Calculated properties

As1 F6 H2 Li1 O1 in #74, neutral vacant fluorine site (site 1 of 2), 44-atom cell, from the pure elements by AM05 (remark: doubtful: it includes the strain energy of another functional's geometry) → E_form 3.43 eV
Ta8 Ti1(100) slab in #139, 9.8 Å film by PBEsol → surface energy σ 2.74 J m⁻²
ordered W₀.₅Mo₀.₅Pt₂, (110) film, about 8 Å thick, with Ti for the outermost Mo by r2SCAN → calculated bandgap 0.00 eV
In5 Sr1(100) slab in #65, 7.0 Å film by HSE06 → calculated bandgap 0.00 eV
Ag1 Ge1 P3 Si1(010) slab in #8, 7.5 Å film by r2SCAN → average nearest-neighbour interatomic distance 2.284 Å, z_max − z_min of the slab's atomic positions 6.718 Å, smallest interatomic separation 2.192 Å
Ag2 Rh1 Zr1 in #139 by SG4 → V/N 16.5 Å3/atom
Al1 Zn3 in #123, neutral zinc-on-aluminum antisite, 32-atom cell by r2SCAN → density of states N(E) averaged over approximately E_F ± 0.4 eV 0.279 states/eV per atom
wolframite-type MgMoO₄, hafnium replacing molybdenum, 1 in 4 by HSE06 (remark: doubtful: it includes the strain energy of another functional's geometry) → substitution energy E_sub 0.10 eV
Al2 Ga1 N6 Sc3 in #164, neutral gallium-on-scandium antisite (site 2 of 2), 48-atom cell, from the pure elements by SevenNet-0 (machine-learned potential) → E_form 3.67 eV
Mg3SnSSe3 in Cm by PET-MAD-S 1.6 (machine-learned potential) → ΔE_f -1.19 eV atom⁻¹
Mo1 Ti1(010) slab in #59, 8.9 Å film by PBEsol → density of states N(E) averaged over approximately E_F ± 0.2 eV 1.198 states/eV per atom
Ni4 Rh1 Sc1 in #216, neutral scandium-on-rhodium antisite, 24-atom cell by r2SCAN → average outward breathing displacement of the defect's nearest neighbours 0.032 Å, maximum atomic displacement in the host lattice 0.135 Å
Ni1 Pt1 Ti1 Zn1(100) slab in #119, 5.7 Å film by WC (remark: doubtful: it includes the strain energy of another functional's geometry) → surface energy σ 2.44 J m⁻²
ordered Cd₀.₈Hg₀.₂S₀.₄Se₀.₆ in #1, neutral mercury self-interstitial, 30-atom cell by HSE06 → calculated largest energy gap near the Fermi level 0.859 eV, calculated HOMO-LUMO gap 0.859 eV
Rh3 Sn4(10-11) slab in #166, 10.5 Å film by vdW-DF-C09 → work function Φ 4.20 eV
Cl6 Ge1 Tl1 V1 in #149, neutral vacant chlorine site, 27-atom cell, from the pure elements by r²SCAN+rVV10 (remark: doubtful: it includes the strain energy of another functional's geometry) → E_form 2.12 eV